First-principles data

bond scission in Ta(CH3)3Cl2* to give Ta(CH3)2Cl2* and CH3* on Al-terminated Al3Ta(110) with a pre-existing Ta adlayer of 17.9 atoms per nm², A = 1.4 nm² by rev-vdW-DF2 (remark: this method missed its lab check on clean surfaces' barriers; it binds differently on the clean surface; DFT didn't follow the whole path; the clean surface's value is doubtful; further bonds break past the saddle) → E_TS(covered) − E_TS(clean), both relative to the gas phase -4.94 eV
product complex for the gas-phase ligand-exchange reaction GeCl2(CH3)2 + Al(CH3)3 → GeCl(CH3)3 + Al(CH3)2Cl, singlet spin state by r2SCAN-D4//ωB97X-D3(BJ) (remark: not checked against measurements) → enthalpy relative to the separated reactants at 298 K -140.1 kJ/mol
IrCl(CO)3* dissociation into IrCl(CO)2* and CO* on Si-precovered Ir(111) (7.8 Si/nm²), A = 1.03 nm² by harmonic transition-state theory on rev-vdW-DF2 (remark: this method missed its lab check on clean surfaces' barriers; the barrier may be far too high, as the path may not begin at the reactant's lowest pose; only an estimate, as no saddle converged; may be too fast, as any rise to the separated fragments isn't counted) → log10 of the reactive sticking coefficient at 300 °C 0.0
the gas-phase oxygen transfer RuH2(PF3)3 + N2O → RuH2(O)(PF3)3 + N2 by ωB97M-V//ωB97X-D3(BJ) → Eckart tunneling correction factor for the highest transition state on the singlet pathway at 100 °C 1.4, Eckart tunneling correction factor for the highest transition state on the singlet pathway at 200 °C 1.3, Eckart tunneling correction factor for the highest transition state on the singlet pathway at 300 °C 1.2, Eckart tunneling correction factor for the highest transition state on the singlet pathway at 400 °C 1.1
Ge(100)-(2×1), with one SH and one H on each dimer, and every SH on the same side of the row, etch step (*Ge)2(*GeH)Ge(SH) + HF(g) → (*Ge)2GeF(SH) + *GeH2 (HF breaking the Ge-Ge dimer bond), at a site where one Ge atom starts bonded to S at 2.26, Ge at 2.45, Ge at 2.46, Ge at 2.50 Å, 1.28 nm² cell by HSE06-D3(BJ)//r2SCAN+rVV10 with a ωB97M-V cluster correction (remark: r2SCAN+rVV10 missed its lab check on barriers) → activation barrier relative to the adsorbed state 1.68 eV, apparent activation barrier relative to the separated reactants 1.27 eV, backward reaction barrier 1.70 eV
the aqueous cleavage of the Sn-N bond of Sn(OH)3-NHSn(OH)3 (a cluster model of the oxidised surface of a nitride of Sn) by HF, 3 further explicit waters, etchant at 1 mol/L, a path on which the metal first binds the new group by ωB97M-V/SMD//B3LYP-D4 (remark: this method missed its lab check; the metal has fewer neighbors than in many solids, so may react far more easily than its film; the metal may hold too few waters; ωB97M-V's barriers on metals are below measured ones; forms with a further bridge, which can be much lower, were left out) → effective activation Gibbs energy at 25 °C (maximum rise above the lowest preceding minimum, reactants included) 69.3 kJ/mol, base-10 logarithm of the per-bond Eyring rate in s⁻¹ at 25 °C and an etchant concentration of 1 mol L⁻¹ 0.7
aluminium nitride (P6_3mc), recoiling Al atom, wurtzite, PKA coordinated by 4 N, 192-atom box at 0 K, initial velocity along [-0.52 1 -0.48 0.13], 41° from the closest bond, line of flight 0.4 Å from the Al atom 3.1 Å in front, single 61.6 eV event by r2SCAN (remark: not checked against measurements) → total formation energy of the relaxed residual defects 11.65 eV
interstitial B at the metastable form of the coincidence interface of Si-terminated NiSi2(111) with N-terminated TiN(111), one impurity atom per 0.88 nm², near-coincidence match of 7:12 surface cells, in-plane rotation 10.9°, misfit accommodated by straining TiN -2.8% and -2.8% by r2SCAN (remark: not checked against measurements; an idealized interface, with no sites tried inside the TiN; the clean interface may be only metastable; the conductor would break within itself first; the fracture surfaces are metastable) → free-surface segregation energy (interstitial, bulk NiSi2 reference, solute on the TiN fracture face, negative = binding) -6.22 eV
3C-SiC (F-43m), Zn on Si's site, 3C polytype, charge +1, spin 3/2, about Td symmetry, nucleus: Si with 4 C at 1.87 to 1.89 Å, 1.87 Å from the atom with the most spin, mean of 12 alike by PBEsol on HSE06 geometries → spin density integrated over the atom's Voronoi cell 0.012 electrons
calcium difluoride (Fm-3m), O_{F}–F_{i}, -1 charge state, C_3v configuration by RPBE at r2SCAN's lattice → oxygen–fluorine bond distance in the defect center 2.148 Å
amorphous In-Zn oxide (In:Zn = 2:1), O atom (bonded to 2 In and 3 Zn; 3.08 Å from the defect) at an O vacancy with one H 4.4 Å away (charge -1; as H on metal; the missing O was bonded to 2 In and 2 Zn; the metals nearest to the vacant site are In at 1.8 Å, In at 2.0 Å, Zn at 2.2 Å, Zn at 3.2 Å and In at 3.5 Å) by r2SCAN (remark: such values missed their lab check; a learned potential made the glass; the structure isn't a minimum in HSE06; it may ionize in a larger cell; metals trap two of the electrons, and in HSE06 such forms are almost never as stable as charge +1; the sign means little, as η is near 1) → oxygen-17 quadrupolar coupling C_Q 1.85 MHz, quadrupolar asymmetry parameter η_Q 0.97
dimerized Si0.5Ge0.5(100) (2×1) precovered with one H per dimer atom and loaded with an additional 4.9 HF per nm², recoil ejection of H from the surface, 3.967 eV H recoil perpendicular to and away from the surface, site 0.91 Å below the outermost atom, 1 H–Ge surface bond, cell area 1.22 nm², 0 K, one run by r2SCAN molecular dynamics → peak pull-back force F_max(H) 2.54 eV/Å, outward normal displacement of H at peak force 0.97 Å, zenith angle of the direction of travel as the ejected H clears the surface 49 degrees, in-plane kinetic energy of H on leaving the surface 0.31 eV, lattice kinetic energy as the departing H atom clears the slab 0.04 eV, max. displacement in the slab as the H gets clear 0.23 Å
one S atom on free-standing monolayer 1H-WS2 with one S vacancy in the upper face by RPBE-D3(0) on r2SCAN+rVV10 geometries (remark: barely checked against measurements) → E_ads at the preferred site (vs. isolated atom, > 0 if bound) 5.77 eV, deepest-site energy referenced to an adatom on the defect-free sheet -3.91 eV
Pd_Rh in Rh(110) (site depth 4.0 Å) by r2SCAN+rVV10 on rescaled rev-vdW-DF2 geometries (remark: the same calculation in rev-vdW-DF2 missed its lab check on pure metals) → E_f(Pd_Rh) with respect to solid Pd and Rh 0.29 eV, E_seg (vs. equivalent site 5.2 Å deep, negative when this site is preferred) 0.00 eV
aqueous cleavage of the Si-As bond of SiF3-AsH2 (a cluster model of arsenic-doped silicon) by water, associative reaction in pure water with 3 more waters included explicitly by r2SCAN-D4/SMD//B3LYP-D4 (remark: this method missed its lab check; in ωB97M-V/SMD it lies below a neighboring minimum, so is no barrier from that side) → Gibbs free energy of the first transition state (Si-O bond formation) relative to the separated reactants at 25 °C 26.3 kJ/mol, TS2 free energy referenced to the free reactants (H-transfer step, T = 25 °C) 5.8 kJ/mol
amorphous In-Ga-Zn oxide (In:Ga:Zn = 1:3:6), Ga atom (bonded to 4 O at 1.85 to 1.87 Å), defect-free, quenched sample 8 by HSE06 on r2SCAN geometries (remark: such values missed their lab check; a learned potential made the glass; the sign means little, as η is near 1) → gallium-71 quadrupolar coupling C_Q 9.6 MHz
gaseous NiH(iPr-amd)⁻, doublet, anion of: (N,N'-diisopropylacetamidinato)hydridonickel by ωB97X-D3(BJ) → Hirshfeld charge on Ni -0.19 e, q_Hirshfeld(terminal H on central Ni) -0.27 e, stockholder (Hirshfeld) charge of the N,N'-diisopropylacetamidinato ligand -0.54 e, Hirshfeld spin on Ni 0.96, Hirshfeld atomic spin population of the lone hydrogen atom on the central nickel 0.01, Hirshfeld spin population on the N,N'-diisopropylacetamidinato ligand 0.04
a-GaZnO (Ga:Zn = 1:5), O atom (of a hydroxyl; neighbours Zn at 1.98 Å (which has 4 O), Zn at 2.12 Å (4 O), Zn at 2.25 Å (3 O); H at 0.994 Å; 0.99 Å from the defect) at interstitial H (charge -1; as a hydroxyl; nearest metals Zn at 2.5 Å, Zn at 2.5 Å, Zn at 2.8 Å, Zn at 2.9 Å and Ga at 3.0 Å) by HSE06 ΔSCF on r2SCAN geometries (remark: a learned potential made the glass; metals trap two of the electrons, and in HSE06 such forms are almost never as stable as charge +1; includes a lasting rearrangement of the glass; without the cell's charged background, about 0.2 eV higher per unit of positive charge) → XPS chemical shift ΔE_b of the O 1s level relative to its mean in the defect-free film 1.67 eV
tantalum heminitride (P-3m1), free-standing 0.46 nm diameter [0001] nanowire, 6 atoms per unit cell, composition Ta4N2, T = 300 K, transport along the wire axis by RPBE on rescaled r2SCAN geometries (remark: not checked against measurements) → Sharvin conductance at a Fermi-level offset of -0.2 eV 1.02 G₀, Sharvin conductance at a Fermi-level offset of -0.1 eV 1.52 G₀, Sharvin conductance at a Fermi-level offset of +0.1 eV 1.40 G₀, Sharvin conductance at a Fermi-level offset of +0.2 eV 1.70 G₀
hydroxylated bixbyite In2O3(111) surface with 3.4 bridging OH groups per nm², C atom (in C5HF6O2; bonded to 3 F and C; C-F 1.33 to 1.37 Å, C-C 1.54 Å) of reacted hexafluoroacetylacetone (enol) (split into C5HF6O2 (on In) and H (on O)), θ = 0.56 nm⁻² by PBEsol ΔSCF on r2SCAN+rVV10 geometries (remark: its lab check passed, but had no case like this; other products may be lower; less sure, as electrons probably drifted into a level that the hole pulls down) → BE(C 1s) relative to E_vac of the surface prior to adsorption (single-line experimental calibration) 296.73 eV
Nb(CH3O)5···OH pre-reaction complex for gas-phase abstraction leading to Nb(CH3O)4(HCHO) + H2O, multiplicity: doublet by ωB97M-V//ωB97X-D3(BJ) (remark: not checked against measurements) → enthalpy relative to the separated reactants at 298 K -90.2 kJ/mol
K adatom on a freestanding GaSe monolayer by HSE06 → lowest-energy charge state for a mid-gap Fermi level 1 e, maximum stable defect charge q_max 1 e, minimum stable defect charge q_min -1 e
bond scission in Si3H8* to give SiH3SiH2* and SiH3* on Si-terminated CoSi2(111) with a pre-existing Cl adlayer of 9.0 atoms per nm², A = 1.12 nm² by RPBE//rev-vdW-DF2 (remark: the surface itself rearranges; may include a further rebuilding of the surface; only an estimate, as no saddle converged; the top lies below the separated reactants or products) → E_a,app (from the gas-phase reactant) 3.06 eV
the reaction Si3H8* → SiH3SiHSiH3* + H* on Si-terminated IrSi(011) (axes b < a < c) precovered with 5.1 F per nm², 1.57 nm² cell by r2SCAN+rVV10//rev-vdW-DF2 (remark: the same calculation in rev-vdW-DF2 missed its lab check on clean surfaces' barriers; the saddle is mainly another motion than the bond's breaking; the clean surface's value is doubtful) → E_TS(covered) − E_TS(clean), both relative to the gas phase -0.27 eV
ordered Hf0.5Zr0.5O2 (Pc), F_{O}–La_{Hf}, polar orthorhombic phase, Hf and Zr in alternate (001) planes, charge -2, on the O site with 2 Zr at 2.04 to 2.16 Å and 1 Hf at 2.13 Å, atom: O with 2 Zr at 2.06 to 2.29 Å, 1 Hf at 2.18 Å and 1 La at 2.30 Å, 2.3 Å from the defect by PBEsol ΔSCF on r2SCAN geometries (remark: such values missed their lab check) → O 1s binding energy shift with respect to the corresponding site in the pristine bulk -0.60 eV, O 1s binding energy minus its site-averaged value in the defect-free lattice -0.38 eV
Ni interstitial in a-Y2O3, charge state q = 0, lowest-energy site per supercell, averaged over supercells by HSE06 on r2SCAN geometries (remark: not checked against measurements; a learned potential made the glass; an electronic state is unsure; the glass settled further in some cells) → solution energy relative to a free Ni atom -2.27 eV
monoclinic (P21/c) HfO2 with La on 12.5% of the cation sites and compensating vacancies on 3.12% of the O sites, with the dopants filling adjacent cation planes in turn, normal to the polar phase's c axis, stress-free, Hf28La4O62 cell by HSE06 on r2SCAN+rVV10 geometries (remark: not checked against measurements) → theoretical bandgap (counting any defect levels) 5.66 eV
amorphous ZrSiO4, reaction Si-O + H2 → Si-H + H-O of one molecule with one Si-O bond, at one 1.67 Å bond picked for a low product, with the attacked Si bonded to 4 O, and the leaving O to 1 Si and 2 Zr at angles of 98° and 105° to the bond by r2SCAN+rVV10 (remark: this method missed its lab check on reaction energies; a learned potential made the glass; the search is unsure in glasses with a metal) → ΔE_r with respect to the isolated gas molecule and the empty glass host (exothermic if < 0) 0.48 eV
bixbyite yttrium(III) oxide, Ge_{Y}–Hf_{Y}, charge -2, on the Y site with 6 O at 2.28 Å and the Y site with 6 O at 2.25 to 2.33 Å, atom: Ge with 2 O at 2.00 to 2.04 Å, part of the defect by HSE06 ΔSCF on r2SCAN geometries (remark: such values missed their lab check) → Ge 2p XPS chemical shift vs. Ge on the Y site (q = +1) -4.01 eV
amorphous HfO2 on amorphous In2O3, In atom (bonded to 5 O at 2.07 to 2.46 Å and 1 S at 2.68 Å; bonded to the added S; 0.9 Å into the amorphous HfO2 from the interface) at an O vacancy with added S (charge +6; 2.2 Å into the amorphous HfO2 from the interface) in a stack by r2SCAN ΔSCF on HSE06 geometries (remark: atoms' shifts narrowly missed their lab check; one small model of the interface; includes a wider rearrangement of the stack; includes this model's interface dipole) → ΔBE(In 3d) vs. the interior mean of defect-free amorphous In2O3 0.98 eV
Zn2SnO4 (P4122) with Hf on 6.25% of the Zn sites (1.5×10²¹ cm⁻³), periodic array of neutral dopants, site beside 6 O, at the undoped r2SCAN lattice, site symmetry 2, no spin-orbit coupling by LAK on r2SCAN geometries (remark: not checked against measurements) → theoretical undoped host band gap 2.263 eV
silicon dangling bond with two Si neighbors and one O neighbor, near the interface between Si(001) and HfSiO4, 0.7 Å into the Si from interface 1, the upper (001) face of Si against HfSiO4, total charge -1, reaction: Si-H → H in one of that atom's back bonds by r2SCAN (remark: one path at one site in one model; a carrier stays in the bands, so the reacting atoms have another charge; the same calculation in HSE06 missed its lab check) → activation barrier in the forward direction 1.93 eV